Simulation summary

formula & space group & system & theory & remark & result \\
\hline
Si$_{0.5}$Ge$_{0.5}$(100) with all dimers as OH–Si–Ge–H, alternating in orientation along the row & - & C atom (in C11H24N3Zr; bonded to 3 H and N; one of 6 alike) of reacted ZrCp(NMe2)3 (turned into C11H24N3Zr (with H from the slab, on O)), adsorbed at a surface density of 0.82 × 10¹⁴ per cm² & r²SCAN on r²SCAN+rVV10 geometries & one random arrangement of the alloy; other products may be lower & Q$_{Bader}$ of C (ground state) 0.38 e; q$_{Bader}$(C) with the core hole (hole charge included) -0.72 e; increase in the adsorbate's Bader electron population with the core hole (an overestimate of the charge transfer) 0.12; initial-state ΔBE(C 1s) range across like atoms (max − min) 0.69 eV \\
unterminated 4H-SiC(11$\bar{2}$0) surface & - & C atom (in C4H12NSi; bonded to 3 H and Si; one of 2 alike) of reacted SiMe3(NMe2) (split into C4H12NSi (on C and Si) and CH3 (on Si)), adsorbed at a surface density of 0.93 × 10¹⁴ per cm² & r²SCAN on r²SCAN+rVV10 geometries & other products may be lower & Q$_{Bader}$ of C (ground state) -0.71 e; q$_{Bader}$(C) with the core hole (hole charge included) -1.42 e; increase in the adsorbate's Bader electron population with the core hole (an overestimate of the charge transfer) 0.21 \\
α-cristobalite SiO2(101) with 4.9 single silanols per nm² & - & C atom (in C5H5FeO3; bonded to H, 2 C and Fe; one of 3 alike) of the adsorbed product of the step O-Fe(C5H5)* + O3 → O-Fe(C5H5O3)* (earlier: FeCp2 binds at O-H and loses Cp as CpH), coverage 0.61 per nm² & r²SCAN on r²SCAN+rVV10 geometries & the product may have lower forms & Q$_{Bader}$ of C (ground state) -0.15 e; initial-state ΔBE(C 1s) range across like atoms (max − min) 0.33 eV \\
pristine Cu(111) & - & C atom (in C10H14CuO4; bonded to H and 2 C, and to Cu of the surface) of the adsorbed product of the step Cu(acac)2 → Cu(acac)* + acac*, adsorbed at a surface density of 1.14 × 10¹⁴ per cm² & r²SCAN on r²SCAN+rVV10 geometries & the product may have lower forms & Q$_{Bader}$ of C (ground state) -0.15 e; q$_{Bader}$(C) with the core hole (hole charge included) -1.23 e; increase in the adsorbate's Bader electron population with the core hole (an overestimate of the charge transfer) 0.65 \\
fluorinated bixbyite In$_{2}$O$_{3}$(111) at a bridging F coverage of 3.4 nm⁻² & - & C atom (in C3H9Si; bonded to 3 H and Si; one of 3 alike) of reacted SiMe3Cl (split into C3H9FSi (with F from the slab, with no bond to the surface) and Cl (on In)), adsorbed at a surface density of 0.56 × 10¹⁴ per cm² & r²SCAN on r²SCAN+rVV10 geometries & other products may be lower & Q$_{Bader}$ of C (ground state) -0.81 e; q$_{Bader}$(C) with the core hole (hole charge included) -1.44 e; increase in the adsorbate's Bader electron population with the core hole (an overestimate of the charge transfer) 0.10; initial-state ΔBE(C 1s) range across like atoms (max − min) 0.06 eV \\
hydroxylated m-HfO$_{2}$(001) slab with 7.6 bridge-bonded OH per nm² of surface & - & C atom (in C9H17N2Zr; bonded to 3 H and N; one of 3 alike) of the adsorbed product of the step O-H* + ZrCp(NMe2)3 → O-Zr(C5H5)(NMe2)2* + HNMe2, adsorbed at a surface density of 0.95 × 10¹⁴ per cm² & r²SCAN on r²SCAN+rVV10 geometries & the product may have lower forms & Q$_{Bader}$ of C (ground state) 0.38 e; q$_{Bader}$(C) with the core hole (hole charge included) -0.79 e; increase in the adsorbate's Bader electron population with the core hole (an overestimate of the charge transfer) 0.16; initial-state ΔBE(C 1s) range across like atoms (max − min) 0.14 eV \\
TaN & P-6m2 & cleavage through a sheet of C on N sites in the (10-10) plane, WC-type structure, 2.95 C per nm² or 1 per 4 primitive cells of the plane, neutral cell, cut between atomic planes 1.70 Å apart, with N outermost on one side and Ta on the other, with C in the crystal before cleaving & r2SCAN & r2SCAN probably overstates the clean faces' magnetism & C Bader charge -1.70 e; nearest C–Ta separation 2.221 angstrom; expansion perpendicular to the sheet 0.02 angstrom \\
hydroxylated (0001) surface of α-Al$_{2}$O$_{3}$ with a bridging OH density of 15.3 nm⁻² & - & C atom (in a molecule with no bond to the surface; bonded to 2 H, C and Si) of intact adsorbed (3-aminopropyl)triethoxysilane, adsorbed at a surface density of 0.73 × 10¹⁴ per cm² & r²SCAN on r²SCAN+rVV10 geometries & - & Q$_{Bader}$ of C (ground state) -0.74 e; q$_{Bader}$(C) with the core hole (hole charge included) -1.41 e; increase in the adsorbate's Bader electron population with the core hole (an overestimate of the charge transfer) 0.07 \\
clean anatase TiO$_{2}$(101) & - & C atom (bonded to 2 H, O and C) of intact adsorbed EtOH, adsorbed at a surface density of 0.86 × 10¹⁴ per cm² & r²SCAN on r²SCAN+rVV10 geometries & - & Q$_{Bader}$ of C (ground state) 0.48 e; q$_{Bader}$(C) with the core hole (hole charge included) -0.59 e; increase in the adsorbate's Bader electron population with the core hole (an overestimate of the charge transfer) 0.11 \\
hydroxylated m-ZrO$_{2}$($\bar{1}$11) slab with 4.5 bridge-bonded OH per nm² of surface & - & C atom (bonded to 3 H and C; one of 2 alike) of intact adsorbed ZnEt2, adsorbed at a surface density of 0.75 × 10¹⁴ per cm² & r²SCAN on r²SCAN+rVV10 geometries & a bond of the surface opens & Q$_{Bader}$ of C (ground state) 0.09 e; q$_{Bader}$(C) with the core hole (hole charge included) -1.06 e; increase in the adsorbate's Bader electron population with the core hole (an overestimate of the charge transfer) 0.11; initial-state ΔBE(C 1s) range across like atoms (max − min) 0.22 eV \\
bare Si(111), with adatoms and rest atoms (2×2) & - & C atom (in CH3; bonded to 3 H, and to Si of the surface) of reacted GaMe3 (split into C2H6Ga (on Si) and CH3 (on Si)), adsorbed at a surface density of 0.65 × 10¹⁴ per cm² & r²SCAN on r²SCAN+rVV10 geometries & the real surface's full reconstruction is left out; other products may be lower & Q$_{Bader}$ of C (ground state) -0.71 e; q$_{Bader}$(C) with the core hole (hole charge included) -1.40 e; increase in the adsorbate's Bader electron population with the core hole (an overestimate of the charge transfer) 0.30 \\
zirconium & No. 194 & migration of the C interstitial, highest-energy transition state of (001) in-plane migration, C neighboring 6 Zr & r2SCAN & - & C Bader charge -2.06 e; C Bader volume 14.9 Å^3 \\
bare Mo(110) & - & C atom (bonded to 2 H, and to 3 Mo of the surface) of intact adsorbed CH2, coverage 0.89 per nm² & r²SCAN on r²SCAN+rVV10 geometries & - & Q$_{Bader}$ of C (ground state) -0.94 e; q$_{Bader}$(C) with the core hole (hole charge included) -1.38 e; increase in the adsorbate's Bader electron population with the core hole (an overestimate of the charge transfer) 0.82 \\
1 ML H(fcc)/Ru(0001) & - & C atom (in a molecule with no bond to the surface; bonded to 2 H and 2 C; one of 2 alike) of intact adsorbed Ru(EtCp)2, adsorbed at a surface density of 0.99 × 10¹⁴ per cm² & r²SCAN on r²SCAN+rVV10 geometries & - & Q$_{Bader}$ of C (ground state) 0.08 e; q$_{Bader}$(C) with the core hole (hole charge included) -1.08 e; increase in the adsorbate's Bader electron population with the core hole (an overestimate of the charge transfer) 0.24 \\
pristine W(110) & - & C atom (bonded to 3 H and C; one of 2 alike) of intact adsorbed AlMe2(OiPr), adsorbed at a surface density of 0.88 × 10¹⁴ per cm² & r²SCAN on r²SCAN+rVV10 geometries & at best metastable, as a reacted form is lower & Q$_{Bader}$ of C (ground state) -0.02 e; q$_{Bader}$(C) with the core hole (hole charge included) -1.12 e; increase in the adsorbate's Bader electron population with the core hole (an overestimate of the charge transfer) 0.41; initial-state ΔBE(C 1s) range across like atoms (max − min) 0.18 eV \\
p(2×2)-O/Pt(111) (0.25 ML, fcc hollow) & - & C atom (in C9H9O3Ru; bonded to O and Ru) of the adsorbed product of the step Ru(dmbd)(CO)3 → C9H9O3Ru* + H* (Ru(dmbd)(CO)3 dissociates at a C-H bond of one of the diene's methyls; dmbd = 2,3-dimethylbutadiene), adsorbed at a surface density of 0.94 × 10¹⁴ per cm² & r²SCAN on r²SCAN+rVV10 geometries & the program warned about the relaxation's electronic state; the product may have lower forms & Q$_{Bader}$ of C (ground state) 1.05 e; q$_{Bader}$(C) with the core hole (hole charge included) 0.40 e; increase in the adsorbate's Bader electron population with the core hole (an overestimate of the charge transfer) 0.88 \\